First-principles data

| formula | symmetry | case | method | remark | adsorption energy per H atom relative to ½ H2 (negative = bound, no ZPE) [eV] |
|---|---|---|---|---|---|
| Ru | P63/mmc | freestanding 0.68 nm (11-20) film, 5 atomic layers thick, top surface covered by an ordered hydrogen overlayer at 5 atoms nm⁻² | DFT-r2SCAN | not checked against measurements; magnetic here, unlike the bulk, perhaps spuriously | -0.55 |